DFT results

According to harmonic transition-state theory on rev-vdW-DF2, the reaction cyclo[CH2CHCHCHCHCH]* → C6H6* + H* on Si/Ti-terminated C54-TiSi2(131) (axes a < b < c) (remark: this method missed its lab check on barriers) has a log10 of the forward rate constant in s⁻¹ (200 °C) of 6.9, a log10 of the forward rate constant in s⁻¹ (300 °C) of 8.1, a log10 of the forward rate constant in s⁻¹ (400 °C) of 8.9 and a log10 of the backward rate constant in s⁻¹ (300 °C, per site at unit coverages) of 3.1.

According to harmonic transition-state theory on RPBE//rev-vdW-DF2, the reaction of adsorbed Rh(CH2CHCH2) with adsorbed O to give adsorbed Rh and adsorbed CH2CH(CH2)O on the (100) surface of rhodium (remark: the saddle is only one stage's, and another may be higher; DFT didn't follow the whole path) has a log10 of the forward rate constant in s⁻¹ (200 °C, per site at unit coverages) of -6.8, a log10 of the forward rate constant in s⁻¹ (300 °C, per site at unit coverages) of -3.7, a log10 of the forward rate constant in s⁻¹ (400 °C, per site at unit coverages) of -1.6 and a log10 of the backward rate constant in s⁻¹ (300 °C, per site at unit coverages) of 3.1.

According to harmonic transition-state theory on rev-vdW-DF2, the decomposition of Ni(CH2CHCH2)2* to Ni(CH2CHCH2)* + CH2CHCH2* on CH3-covered Al/Ni-terminated NiAl(110) at 6.4 CH3/nm² (cell cross-section 0.94 nm^2) (remark: this method missed its lab check on clean surfaces' barriers; the barrier may be far too high, as the path may not begin at the reactant's lowest pose; the layer rearranges into a higher form than its reference, and a lower one may exist; may be too fast, as any rise to the separated fragments isn't counted) has a log10 of the forward rate constant in s⁻¹ (200 °C) of -0.5, a log10 of the forward rate constant in s⁻¹ (300 °C) of 1.6, a log10 of the forward rate constant in s⁻¹ (400 °C) of 3.1 and a log10 of the reaction probability per collision from the gas (300 °C, if the layer doesn't block it) of -10.0.

At the harmonic transition-state theory on RPBE//rev-vdW-DF2 level, the surface reaction cyclo[CH(SiI2)CHCHCHCH]* → (Cp)* + SiI2* over Ni/Si-terminated NiSi(010), axis setting b < a < c (remark: a bond is so stretched that an adsorbate may be little more than its pieces; the barrier may be far too high, as the path may not begin at the reactant's lowest pose) shows a log10 of the forward rate constant in s⁻¹ (200 °C) of 4.4, a log10 of the forward rate constant in s⁻¹ (300 °C) of 5.9 and a log10 of the forward rate constant in s⁻¹ (400 °C) of 7.0.

According to harmonic transition-state theory on rev-vdW-DF2, CH3OH* → CH3O* + H* on Mo(321) precovered with 3.6 N(CH3)2/nm² (cell cross-section 1.11 nm^2) (remark: this method missed its lab check on clean surfaces' barriers) has a log10 of the forward rate constant in s⁻¹ (200 °C) of 12.1, a log10 of the forward rate constant in s⁻¹ (300 °C) of 12.2, a log10 of the forward rate constant in s⁻¹ (400 °C) of 12.3 and a log10 of the backward rate constant in s⁻¹ (300 °C, per site at unit coverages) of -4.0.

At the harmonic transition-state theory on optB88-vdW//rev-vdW-DF2 level, the surface step chd* → cyclo[CH2CHCHCHCHCH]* + H* on the Ru(0001) surface carrying 7.9 preadsorbed CO per nm² (1.02 nm² cell, chd: 1,3-cyclohexadiene) (remark: the same calculation in rev-vdW-DF2 missed its lab check on clean surfaces' barriers; may be too fast, as any rise to the separated fragments isn't counted) shows a log10 of the forward rate constant in s⁻¹ (200 °C) of 13.0, a log10 of the forward rate constant in s⁻¹ (300 °C) of 13.1 and a log10 of the forward rate constant in s⁻¹ (400 °C) of 13.1.

According to harmonic transition-state theory on optB88-vdW//rev-vdW-DF2, the reaction Mo(C6H6)* → Mo(cyclo[CCHCHCHCHCH])* + H* on Mo/Si-terminated tetragonal MoSi2(110) (remark: the same calculation in rev-vdW-DF2 missed its lab check on barriers) has a log10 of the forward rate constant in s⁻¹ (200 °C) of 1.7, a log10 of the forward rate constant in s⁻¹ (300 °C) of 3.6, a log10 of the forward rate constant in s⁻¹ (400 °C) of 4.9 and a log10 of the backward rate constant in s⁻¹ (300 °C, per site at unit coverages) of 7.3.

According to harmonic transition-state theory on optB88-vdW//rev-vdW-DF2, the reaction cyclo[C(CH2CH3)(O)CHCHCHCH]* → cyclo[C(CH2CH3)(O)CHCCHCH]* + H* on Ir(100) (remark: the same calculation in rev-vdW-DF2 missed its lab check on barriers) has a log10 of the forward rate constant in s⁻¹ (200 °C) of 4.4, a log10 of the forward rate constant in s⁻¹ (300 °C) of 5.9, a log10 of the forward rate constant in s⁻¹ (400 °C) of 7.1 and a log10 of the backward rate constant in s⁻¹ (300 °C, per site at unit coverages) of 8.0.

According to harmonic transition-state theory on RPBE//rev-vdW-DF2, the reaction Hf(N(CH3)2)3(Cp)* → Hf(cyclo[CCHCHCHCH])(N(CH3)2)3* + H* on Si-terminated HfSi(210) (axes b < c < a) (remark: the reactant is unbound in this method, so this means little) has a log10 of the forward rate constant in s⁻¹ (200 °C) of 2.2, a log10 of the forward rate constant in s⁻¹ (300 °C) of 4.0 and a log10 of the forward rate constant in s⁻¹ (400 °C) of 5.3.

At the harmonic transition-state theory on r2SCAN+rVV10//rev-vdW-DF2 level, the reaction Al(CH3CH(CH2)CH3)2* + Ti(N(CH3)2)2Cl2* → Al(CH3CH(CH2)CH3)2Cl* + Ti(N(CH3)2)2Cl* on Al-terminated Al3Ti(110) (remark: the same calculation in rev-vdW-DF2 missed its lab check on barriers; may include the slab's own magnetism; close to its periodic image, so may depend on the cell's size; only an estimate, as no saddle converged) shows a log10 of the forward rate constant in s⁻¹ (200 °C, per site at unit coverages) of 5.3, a log10 of the forward rate constant in s⁻¹ (300 °C, per site at unit coverages) of 6.7, a log10 of the forward rate constant in s⁻¹ (400 °C, per site at unit coverages) of 7.6 and a log10 of the backward rate constant in s⁻¹ (300 °C, per site at unit coverages) of 5.7.

At the harmonic transition-state theory on optB88-vdW//rev-vdW-DF2 level, decomposition of adsorbed CH2C(N)NC to adsorbed CH2CN and adsorbed CN on Al/Ru-terminated RuAl(110) (remark: the same calculation in rev-vdW-DF2 missed its lab check on barriers) shows a log10 of the forward rate constant in s⁻¹ (200 °C) of 5.6, a log10 of the forward rate constant in s⁻¹ (300 °C) of 7.2, a log10 of the forward rate constant in s⁻¹ (400 °C) of 8.3 and a log10 of the backward rate constant in s⁻¹ (300 °C, per site at unit coverages) of 5.9.

According to harmonic transition-state theory on optB88-vdW//rev-vdW-DF2, the reaction Cu(hfac)* → Cu(CF3C(O)CC(CF3)O)* + H* on Al/Cu-terminated η2-CuAl(001) (axes b < c < a) (hfac: hexafluoroacetylacetonate) (remark: the same calculation in rev-vdW-DF2 missed its lab check on barriers; the barrier may be too low, as DFT didn't follow the whole path; a much lower path may exist) has a log10 of the forward rate constant in s⁻¹ (200 °C) of -3.5, a log10 of the forward rate constant in s⁻¹ (300 °C) of -0.5, a log10 of the forward rate constant in s⁻¹ (400 °C) of 1.7 and a log10 of the backward rate constant in s⁻¹ (300 °C, per site at unit coverages) of 5.9.

At the harmonic transition-state theory on RPBE//rev-vdW-DF2 level, the reaction Al(N(CH3)2)(hfac)* → Al(N(CH3)2)* + hfac* on Al/Cu-terminated θ-CuAl2(101) (hfac: hexafluoroacetylacetonate) (remark: the surface itself rearranges; a much lower path may exist; DFT didn't follow the whole path) shows a log10 of the forward rate constant in s⁻¹ (200 °C) of -2.3, a log10 of the forward rate constant in s⁻¹ (300 °C) of 0.4, a log10 of the forward rate constant in s⁻¹ (400 °C) of 2.4 and a log10 of the backward rate constant in s⁻¹ (300 °C, per site at unit coverages) of 13.1.

At the harmonic transition-state theory on r2SCAN+rVV10//rev-vdW-DF2 level, the reaction PtCl2(CO)2* → PtCl(CO)2* + Cl* on Si-terminated PtSi(011) (axes b < a < c) precovered with 5.7 Cl per nm² (1.58 nm² cell) (remark: the same calculation in rev-vdW-DF2 missed its lab check on clean surfaces' barriers; the saddle has no imaginary mode on a rigid slab; the surface itself rearranges; the saddle is mainly another motion than the bond's breaking; may be too fast, as any rise to the separated fragments isn't counted) shows a log10 of the forward rate constant in s⁻¹ (200 °C) of -6.1, a log10 of the forward rate constant in s⁻¹ (300 °C) of -3.1, a log10 of the forward rate constant in s⁻¹ (400 °C) of -1.1 and a log10 of the reaction probability per collision from the gas (300 °C, if the layer doesn't block it) of -16.0.

According to harmonic transition-state theory on optB88-vdW//rev-vdW-DF2, the CHCHC* → CHC* + CH* step on a mixed Ru/Si-terminated CsCl-type RuSi(110) slab carrying 14.4 extra Si atoms per nm² (cell cross-section 0.97 nm^2) (remark: the same calculation in rev-vdW-DF2 missed its lab check on clean surfaces' barriers; the barrier may be far too high, as the path may not begin at the reactant's lowest pose; the surface itself rearranges) has a log10 of the forward rate constant in s⁻¹ (200 °C) of -7.7, a log10 of the forward rate constant in s⁻¹ (300 °C) of -4.1 and a log10 of the forward rate constant in s⁻¹ (400 °C) of -1.5.

According to harmonic transition-state theory on optB88-vdW//rev-vdW-DF2, the surface reaction CHCHCH_ads → C2H2_ads + CH_ads on Ni2Al3(10-11), Al termination (remark: the same calculation in rev-vdW-DF2 missed its lab check on barriers; a much lower path may exist) has a log10 of the forward rate constant in s⁻¹ (200 °C) of -2.5, a log10 of the forward rate constant in s⁻¹ (300 °C) of 0.2, a log10 of the forward rate constant in s⁻¹ (400 °C) of 2.1 and a log10 of the backward rate constant in s⁻¹ (300 °C, per site at unit coverages) of -6.9.